Calculated properties

According to r2SCAN meta-GGA, CaCu3MnRu3O12 (3-1-21) [R-3, No. 148] has a surface energy of 1.62 J/m2. At the r2SCAN+rVV10 level, CdGa4P4S (11-20) [R3m, No. 160] shows a surface energy of 0.92 J/m2. At the r2SCAN meta-GGA level, ordered Hf0.25Zr0.75O2 (1-12) [P-1, No. 2] shows a surface energy of 1.38 J/m2. At the r2SCAN meta-GGA level, the (104) surface plane of ThNi2Sn2 intermetallic [P4/nmm, No. 129] (no spin) shows a surface energy of 1.32 J/m2.